Computed values

PBEsol+D3 run on rhombohedral Al₂SeS (R3m, rhombohedral) finished: mean atomic volume = 22.4 Å³ per atom
DFT (PBE) run on cubic tricesium antimonide (Fm3̄m, cubic), at 2 GPa finished: mean atomic volume = 43.8 Å³ per atom
DFT (PBEsol) run on TaW5Mo2 (Pm), -2% biaxial strain in the (010) plane finished: mean atomic volume = 15.5 Å³ per atom
DFT (PBE) run on orthorhombic HAlS₂ (Pnma, orthorhombic) (remark: doubtful: it relaxed to a cell whose proportions differ from the given one's by over 8%) finished: mean atomic volume = 18.0 Å³ per atom